{"formula": "glassy InGaZnO₄", "case": "Zn atom (bonded to 4 O; 3.60 Å from the defect) at interstitial H (charge +1; as a hydroxyl; nearest metals Ga at 2.5 Å, Zn at 2.5 Å, Zn at 2.5 Å, Zn at 2.6 Å and Ga at 3.0 Å)", "xc": "r2SCAN", "remark": "such values missed their lab check; a learned potential made the glass", "⁶⁷Zn C_Q [MHz]": 24.8, "quadrupolar asymmetry parameter ηQ": 0.10}